initially bare amorphous HfO2, then with 7.5 HBr per nm² added, recoil ejection of HfBr3 from the surface, outward-normal kick to the whole HfBr3 group, 2 Hf-Br and 1 Hf-O bonds to the surface, Hf 1.29 Å below the highest atom, 1.19 nm² cell, 0 K; PBEsol on r2SCAN geometries (remark: not checked against measurements; a learned potential made the glass); unrelaxed binding energy of HfBr3 (cost of removal as a neutral unit, all atoms fixed) 6.84 eV